{"formula": "BaCr₂Si₂O₇", "sg": "Pnma, No. 62", "xc": "r2SCAN+U", "shear modulus μ [GPa]": 42, "Young's modulus of elasticity [GPa]": 108}
{"formula": "Nb₂W₂AlC₃", "sg": "P6₃/mmc, No. 194", "xc": "r2SCAN meta-GGA", "shear modulus μ [GPa]": 130, "Young's modulus of elasticity [GPa]": 332}
{"formula": "Lu₂CrThO₈", "sg": "P4̄2m, No. 111", "xc": "r2SCAN meta-GGA", "shear modulus μ [GPa]": 47, "Young's modulus of elasticity [GPa]": 129}
{"formula": "LiMg₂N₂", "sg": "P3̄m1, No. 164", "xc": "r2SCAN meta-GGA", "shear modulus μ [GPa]": 30, "Young's modulus of elasticity [GPa]": 82}
{"formula": "Ba₆WO₆F₆", "sg": "R3̄, No. 148", "xc": "r2SCAN meta-GGA", "shear modulus μ [GPa]": 25, "Young's modulus of elasticity [GPa]": 68}
{"formula": "Mo₂FeAl₄B₂", "sg": "Pmmn, No. 59", "xc": "r2SCAN meta-GGA", "shear modulus μ [GPa]": 138, "Young's modulus of elasticity [GPa]": 331}
{"formula": "WSi", "sg": "P-6m2", "xc": "r2SCAN meta-GGA", "shear modulus μ [GPa]": 122, "Young's modulus of elasticity [GPa]": 311}
{"formula": "AgAl3Sb2Te2", "sg": "P-4m2", "xc": "r2SCAN+rVV10", "shear modulus μ [GPa]": 22, "Young's modulus of elasticity [GPa]": 58}
{"formula": "HfMnFe₄", "sg": "F4̄3m, No. 216", "xc": "r2SCAN meta-GGA", "shear modulus μ [GPa]": 78, "Young's modulus of elasticity [GPa]": 197}
{"formula": "SnGeTeS", "sg": "R3m, No. 160", "xc": "r2SCAN+rVV10", "shear modulus μ [GPa]": 24, "Young's modulus of elasticity [GPa]": 59}
{"formula": "CaHfZrN₃", "sg": "P3m1, No. 156", "xc": "DFT (PBEsol)", "shear modulus μ [GPa]": 149, "Young's modulus of elasticity [GPa]": 360}
{"formula": "MnAg₃", "sg": "Cmmm, No. 65", "xc": "r2SCAN meta-GGA", "shear modulus μ [GPa]": 36, "Young's modulus of elasticity [GPa]": 96}
{"formula": "SrMn₄Be₁₀As₁₀", "sg": "C2/m, No. 12", "xc": "r2SCAN meta-GGA", "shear modulus μ [GPa]": 45, "Young's modulus of elasticity [GPa]": 114}
{"formula": "CoBe₆", "sg": "R3̄, No. 148", "xc": "r2SCAN meta-GGA", "shear modulus μ [GPa]": 101, "Young's modulus of elasticity [GPa]": 243}
{"formula": "MnAu₃", "sg": "Pm3̄m, No. 221", "xc": "r2SCAN meta-GGA", "shear modulus μ [GPa]": 25, "Young's modulus of elasticity [GPa]": 69}
{"formula": "K₄BeP₂", "sg": "R3̄m, No. 166", "xc": "r2SCAN meta-GGA", "shear modulus μ [GPa]": 8.8, "Young's modulus of elasticity [GPa]": 22.9}
{"formula": "CsSr₂LaNi₈P₈", "sg": "P4/nmm, No. 129", "xc": "r2SCAN meta-GGA", "shear modulus μ [GPa]": 40, "Young's modulus of elasticity [GPa]": 101}
{"formula": "Sn₄O₇", "sg": "P2₁/c, No. 14", "xc": "r2SCAN meta-GGA", "shear modulus μ [GPa]": 52, "Young's modulus of elasticity [GPa]": 123}
{"formula": "VMnCo₄Ge₂", "sg": "P4/mmm, No. 123", "xc": "r2SCAN meta-GGA", "shear modulus μ [GPa]": 103, "Young's modulus of elasticity [GPa]": 266}
{"formula": "AlSiSe", "sg": "R3̄m, No. 166", "xc": "r2SCAN+D4", "shear modulus μ [GPa]": 22, "Young's modulus of elasticity [GPa]": 56}
{"formula": "half-Heusler TiNiSn", "sg": "F-43m", "xc": "r2SCAN meta-GGA", "shear modulus μ [GPa]": 77, "Young's modulus of elasticity [GPa]": 194, "experiment": "shear modulus 67.5 GPa (half-Heusler, isotropic polycrystal, printed as c44, RUS), Young's modulus 171.6 GPa (half-Heusler, polycrystal, hot-pressed, RUS)"}
{"formula": "SrPbSe₂", "sg": "R3̄m, No. 166", "xc": "r2SCAN+rVV10", "shear modulus μ [GPa]": 29, "Young's modulus of elasticity [GPa]": 73}
{"formula": "C₂₉H₄", "sg": "P1̄, No. 2", "xc": "r2SCAN+rVV10", "shear modulus μ [GPa]": 110, "Young's modulus of elasticity [GPa]": 263}
{"formula": "Nb₄V₃", "sg": "P6/mmm, No. 191", "xc": "DFT (PBEsol)", "shear modulus μ [GPa]": 48, "Young's modulus of elasticity [GPa]": 131}